Computed values

Al/Rh-terminated RhAl(110) with one Al atom 2.2 Å below the surface replaced by Ag was studied in rev-vdW-DF2, where its vertical position of Ag above the clean surface's outermost atoms equals -2.19 angstrom, its off-center displacement of Ag equals 0.01 angstrom, its d_min(Ag–Rh) equals 2.63 angstrom, its d_min(Ag–Al) equals 2.95 angstrom, its atoms-in-molecules (AIM) charge of silver equals -0.12 e and its maximum host-atom displacement equals 0.13 angstrom.